Simulation summary

Crystal  Symmetry  Case  Functional  Result  expt.
Sr2GaP2O8F2  P21/c, no. 14  +0.75% equibiaxial strain in (001)  PET-OMAD-S+D3(BJ) (machine-learned potential)  lowest zone-center optical phonon frequency (negative if imaginary) 62.81 cm^-1  -
C9H5N  P-1, no. 2  pressure: 1 GPa  HSE06+D3(BJ)  calculated lowest direct bandgap 3.817 eV  -
TaAl3  Fm-3m, no. 225  -  r²SCAN  calculated density 6.756 g/cc; ⟨dNN⟩ 2.755 Å; unit-cell parameter a 6.362 Å; ⟨d⟩ from the Al site to its 8 NNs 2.755 Å  TaAl3 (I4/mmm): density = 7.02 g/cm³ (given as specific gravity)
Y2IrPd3  R-3m  at 12 GPa  r²SCAN  cell volume per atom 17 Å3/atom  -